Calculations on lorándite TlAsS2 with r2SCAN+rVV10 yield a mean electron effective mass of 0.64 electron masses.

Calculations on MgIrP in Pnma with DFT (r2SCAN) yield a mean Bader charge (Mg) of 1.67 e, a mean Bader charge (Ir) of -1.05 e and a mean Bader charge (P) of -0.62 e.

Calculations on Ti2Co3Si in P6_3/mmc with DFT (r2SCAN) yield a resistivity times mean free path along worst axis of 14.8 ×10⁻¹⁶ Ω m² and a spin polarisation of current of -7 %.

Calculations on Cs2ZnGeCl6 in Fm-3m with r2SCAN+rVV10 yield a distance to the next valence band of 1.23 eV.

With DFT (r2SCAN), we obtain for ZrRh4Al5 in P4/mmm a states at the Fermi level of 0.28 per eV per atom.

Calculations on Y4NiZn3 in P4/mmm with DFT (r2SCAN) yield a resistivity times mean free path along worst axis of 17.8 ×10⁻¹⁶ Ω m².

With DFT (r2SCAN), we obtain for Np3(SH)S5 in Cmc21 a mean Bader basin volume (Np) of 19.7 Å³, a mean Bader basin volume (H) of 6.6 Å³ and a mean Bader basin volume (S) of 27.6 Å³.

With DFT (r2SCAN), we obtain for Ca2SnN in Cmcm an elastic constant (C44) of 48.9 GPa, an elastic constant (C55) of 36.8 GPa and an elastic constant (C66) of 23.1 GPa.

With DFT (r2SCAN), we obtain for Ca3RhGa3 in C2/m a states at the Fermi level per eV per atom of its element (Ca 3d) of 0.40, a states at the Fermi level per eV per atom of its element (Rh 4d) of 0.47, a states at the Fermi level per eV per atom of its element (Ga 4s) of 0.041 and a states at the Fermi level per eV per atom of its element (Ga 4p) of 0.70.

Calculations on C15H9ClO2 in P-1 with r2SCAN+rVV10 yield a mean Bader charge (C) of 0.13 e, a mean Bader charge (H) of 0.08 e, a mean Bader charge (O) of -1.20 e and a mean Bader charge (Cl) of -0.27 e.

With hybrid DFT (HSE06), we obtain for RbAlF4 in P4/mmm a computed least direct gap of 9.83 eV and a computed band gap with spin-orbit coupling of 9.41 eV.

Calculations on C22H28I2N4O2PtS2 in P-1 with r2SCAN+rVV10 yield a field gradient Vzz (O) of -15.3 ×10²¹ V/m², a field gradient's asymmetry (O) of 0.13, a quadrupole coupling size (O) of 9.45 MHz, a highest NQR line (O) of 2.83 MHz, a field gradient Vzz (S) of 18.4 ×10²¹ V/m² and a field gradient's asymmetry (S) of 0.36.

With r2SCAN+rVV10, we obtain for ScGaBr4 in C2/m a nearest neighbours (Sc–Br) of 2.58 Å and a nearest neighbours (Ga–Br) of 3.00 Å.

Calculations on SrIr2Zn3 in Cmcm with DFT (r2SCAN) yield a states at Fermi level with spin-orbit coupling of 0.47 per eV per atom.

With r2SCAN+rVV10, we obtain for Rb2IrCl4F2 in C2/m an energy above hull of 28 meV/atom, a cohesive energy of 3.61 eV/atom, a density of 4.15 g/cm³, a formation energy with spin-orbit coupling of -1.823 eV/atom and a cohesive energy with spin-orbit coupling of 3.53 eV/atom.

With r2SCAN+U, we obtain for La2CoPdO6 in P2_1/c an electrons per atom (filled shells, Pd 4d) of 7.9, a band centre from the valence band top (filled shells, Pd 4d) of -3.86 eV, an electrons per atom (filled shells, O 2p) of 4.9 and a band centre from the valence band top (filled shells, O 2p) of -2.86 eV.

Calculations on La8IrAs3Te4 in R-3m with r2SCAN+rVV10 yield a net magnetic moment of 0.1 μB per atom.

Calculations on Li3BS3 in Pnma with DFT (r2SCAN) yield a mean Bader charge (Li) of 0.89 e, a mean Bader charge (B) of 1.75 e and a mean Bader charge (S) of -1.48 e.

Calculations on Ac2MnFeO6 in Cmmm with r2SCAN+U yield a computed band gap of 1.0 eV.

Calculations on Pt3Au7 in C2/m with DFT (r2SCAN) yield an absorption of a small sphere in water (400 to 700 nm) of 19 μm²/μm³ and an absorption of a small sphere in water (700 to 1350 nm) of 4.5 μm²/μm³.

Calculations on Sn5O2(PO4)2 in P-1 with DFT (r2SCAN) yield a mean Bader charge (Sn) of 1.44 e, a mean Bader charge (P) of 3.87 e and a mean Bader charge (O) of -1.49 e.

With DFT (r2SCAN), we obtain for La2RhZnIn in P21/m a mean Bader charge (La) of 1.32 e, a mean Bader charge (Rh) of -1.28 e, a mean Bader charge (Zn) of -0.35 e and a mean Bader charge (In) of -1.01 e.

With DFT (r2SCAN), we obtain for MgAu5Ga in P4/mmm a volume of 18 Å³ per atom.

Calculations on Pu2Au3Al4Si2 in Cmmm with DFT (r2SCAN) yield a resistivity times mean free path along worst axis of 46.5 ×10⁻¹⁶ Ω m².